Within PET-OMat-S+D3(BJ) (machine-learned potential), Cd5HgS3Se3 (space group P3m1) is found to have a bulk modulus of 53 GPa. Within DFT (PBEsol), Rh2Ge (space group P-62m) is found to have a bulk modulus of 225 GPa. Al2AsSb (space group Pmm2) was studied in DFT (PBEsol), where its bulk modulus equals 61 GPa. Within PET-OMAD-S (machine-learned potential), HfInIrPd (space group F-43m) is found to have a bulk modulus of 178 GPa. B6Hf2Mg (space group P6/mmm) was studied in hybrid DFT (HSE06), where its bulk modulus equals 224 GPa. Within hybrid DFT (HSE06), HfPd2Pt (space group P4/mmm) is found to have a bulk modulus of 211 GPa. magnesium metasilicate post-perovskite was studied in DFT (PBEsol), where its bulk modulus equals 213 GPa. In the lab, MgSiO3 (Cmcm) shows a bulk modulus of 248 GPa (post-perovskite, zero-pressure value from equation-of-state fit to high-pressure data, laser-heated diamond anvil cell). Within DFT (PBEsol), TiAl (space group Pmma) is found to have a bulk modulus of 120 GPa. Experimentally, TiAl (γ, P4/mmm) has a bulk modulus of 110 GPa (298 K). As4CdGaInSn (space group I-4) was studied in rev-vdW-DF2, where its bulk modulus equals 51 GPa. LaPdCuZn (space group R3m) was studied in DFT (PBEsol), where its bulk modulus equals 83 GPa. Within Hartree-Fock, AgO4PSr (space group Cmcm) is found to have a bulk modulus of 74 GPa. Within PET-OMAD-S (machine-learned potential), NP3Zr4 (space group Pm-3m) is found to have a bulk modulus of 148 GPa. Within PET-OMat-S (machine-learned potential), Ca2Se2SrTe (space group Cm) is found to have a bulk modulus of 41 GPa. anti-K2NiF4-type Ca4OSb2 was studied in DFT (PBEsol), where its bulk modulus equals 53 GPa. AlBGa2Sb4 (space group P3m1) was studied in PET-OMat-S (machine-learned potential), where its bulk modulus equals 52 GPa. BeHMgP (space group P3m1) was studied in DFT (PBEsol), where its bulk modulus equals 73 GPa. BeO2 (space group Pa-3) was studied in hybrid DFT (HSE06), where its bulk modulus equals 221 GPa. Within DFT (PBEsol), Bi2NaO6Ta (space group R3) is found to have a bulk modulus of 72 GPa. MgTa3 (space group P4/mmm) was studied in DFT (PBEsol), where its bulk modulus equals 126 GPa. AlGaPd2Te8 (space group P-1) was studied in DFT (r2SCAN) (remark: doubtful: this method may have relaxed the cell to another structure than the given one), where its bulk modulus equals 45 GPa. BaGd2O3 (space group C2/m) was studied in DFT (r2SCAN), where its bulk modulus equals 106 GPa. Within PET-OMat-S (machine-learned potential), CHf2N4 (space group P-3m1) is found to have a bulk modulus of 168 GPa. Within DFT (LDA), YCuOSe (space group P4/nmm) is found to have a bulk modulus of 101 GPa. As2O8ScY (space group I-4m2) was studied in DFT (PBEsol), where its bulk modulus equals 142 GPa.